BaSrZnP2 in Cmc21 by DFT-r2SCAN → E_form -1.11 eV atom⁻¹
Be₂GeSiAs₃P in P1, #1 by DFT-r2SCAN → E_form -0.30 eV atom⁻¹